Simulation summary

Q: What does TASK give for near-interface oxygen vacancy in a-Hf₀.₅Zr₀.₅O₂/a-SiO₂ (5.6 Å deep in the a-Hf₀.₅Zr₀.₅O₂ layer measured from interface 1, bonded to 3 Zr) (remark: one site in one model; not converged with the cell's size; a lower structure may be missing; the same calculation in HSE06 missed its lab check)?
A: The thermodynamic charge-state transition energy (+2/+1) measured from the valence band top of amorphous Hf₀.₅Zr₀.₅O₂ is 3.68 eV.